Computed values

According to r2SCAN+U, CaBiCr2O6 (space group Pmn2_1) has a ΔHf of -2.3 eV atom⁻¹.